Computed values

With DFT (r2SCAN), we obtain for Nb7O13 [P-1] a formation energy of -2.68 eV per atom. Calculations on Y4FeGa [P-1] with DFT (r2SCAN) yield a formation energy of -0.17 eV per atom. Calculations on Ca2Cu5Al12 [R-3m] with DFT (r2SCAN) yield a formation energy of -0.22 eV per atom. With DFT (r2SCAN), we obtain for Ca8Pd2Ga [Cm] a formation energy of -0.34 eV per atom. With r²SCAN+rVV10, we obtain for Sn6PTe3S2 [C2/m] a formation energy of -0.26 eV per atom. Calculations on FePtO2 [R-3m] with r²SCAN+U yield a formation energy of -1.14 eV per atom. With DFT (r2SCAN), we obtain for VCo2Pt2 [Cmcm] a formation energy of -0.31 eV per atom. Calculations on FePd3Cu [Cmcm] with DFT (r2SCAN) yield a formation energy of -0.16 eV per atom.